PBEsol+D3 predicts that an orthorhombic MgCd2S2Se(100) slab (space group Imm2) (slab thickness = 6.2 Å) has an E_vac − E_VBM of 5.98 eV. mBEEF predicts that the (110) surface plane of orthorhombic YLuS3 (yttrium lutetium sulfide) (space group Cmcm) (slab thickness = 14.3 Å) has an E_vac − E_VBM of 5.77 eV.